First-principles data

Compound & Symmetry & Theory & Result \\
\hline
Zn5SSe3Te & R3m & DFT-PBEsol & elastic constant C13 37.33 GPa; elastic constant C33 116.9 GPa; elastic constant C44 24.41 GPa; Poisson's ratio (Hill average) 0.304; longitudinal speed of sound in a polycrystal 4.375 km/s; transverse speed of sound in a polycrystal 2.321 km/s \\
Ba$_{3}$S$_{2}$Se & P$\bar{3}$m1 & DFT-r2SCAN & elastic constant C13 30.56 GPa; elastic constant C33 66.76 GPa; elastic constant C44 32.32 GPa; Poisson's ratio (Hill average) 0.256; longitudinal speed of sound in a polycrystal 4.109 km/s; transverse speed of sound in a polycrystal 2.353 km/s \\
WVS2Se2 & P3m1 & rVV10 & elastic constant C13 13.23 GPa; elastic constant C33 55.41 GPa; elastic constant C44 11.67 GPa; largest spin moment on one atom 0.800 μB; Poisson's ratio (Hill average) 0.254 \\
Nb$_{5}$Fe & P4/mmm & DFT-PBEsol & elastic constant C13 137.8 GPa; elastic constant C33 291.5 GPa; elastic constant C44 35.54 GPa; largest spin moment on one atom 1.004 μB; Poisson's ratio (Hill average) 0.399; longitudinal speed of sound in a polycrystal 5.280 km/s \\
ScHfN & P3m1 & DFT-PBEsol & elastic constant C13 66.84 GPa; elastic constant C33 253.2 GPa; elastic constant C44 11.29 GPa; Drude plasma energy (mean over directions) 3.193 eV; Drude plasma energy (in the basal plane) 3.498 eV; Drude plasma energy (along c) 2.472 eV \\
InAl$_{3}$As$_{3}$Sb & P3m1 & DFT-PBEsol & elastic constant C13 32.47 GPa; elastic constant C33 127.3 GPa; elastic constant C44 25.34 GPa; Poisson's ratio (Hill average) 0.283; Vickers hardness (empirical estimate) 4.750 GPa; longitudinal speed of sound in a polycrystal 4.866 km/s \\
GaAl$_{2}$PAs$_{2}$ & I$\bar{4}$m2 & DFT-PBEsol & elastic constant C13 56.71 GPa; elastic constant C33 112.9 GPa; elastic constant C44 54.99 GPa; Poisson's ratio (Hill average) 0.264; Vickers hardness (empirical estimate) 6.455 GPa; longitudinal speed of sound in a polycrystal 5.895 km/s \\
Y$_{2}$In$_{3}$Ga$_{3}$N$_{8}$ & P3m1 & DFT-PBEsol & elastic constant C13 96.20 GPa; elastic constant C33 251.4 GPa; elastic constant C44 22.11 GPa; Poisson's ratio (Hill average) 0.365; longitudinal speed of sound in a polycrystal 5.669 km/s; transverse speed of sound in a polycrystal 2.617 km/s \\